Compound & Symmetry & Case & Functional & Relative energy ΔE vs. Cm (form 1) [meV/atom] \\
\hline
InGaAlSb3 & Imm2 & - & MACE-MPA-0+D3(BJ) (machine-learned potential) & 0.160 \\
CdZnO2 & Cm & started as Cm (form 2) & DFT-PBEsol & -5.70 \\